Simulation summary

| crystal | system | theory | formation enthalpy [eV] |
|---|---|---|---|
| ordered BiSbSe0.5Te2.5 | neutral Te antisite on the Sb site (Te_Sb) (next to 6 Te) in a sheet, 20-atom cell, chemical potentials of the pure elements | GGA-PBEsol | 0.96 |